* zinc-blende cadmium telluride, +3% strain applied along the [001] axis: r2SCAN meta-GGA hole effective mass (harmonic mean over directions) 0.202 mₑ, strain energy 2.450 meV/atom, σ (uniaxial, tension positive) 0.776 GPa [expt.: unstrained CdTe (F-43m): hole mass 0.72 m_e]
* trigonal InB₂N₂P in P3m1, No. 156: DFT (PBEsol) hole effective mass (harmonic mean over directions) 0.313 mₑ
* rock-salt lead selenide in Fm3̄m, No. 225: SCAN hole effective mass (harmonic mean over directions) 0.123 mₑ [expt.: hole mass 0.34 m_e (weighted average)]
* Ga3AlSb4 in P-43m: DFT (PBEsol) (remark: doubtful: the gap is so narrow that the bands may be inverted) hole effective mass (harmonic mean over directions) 0.051 mₑ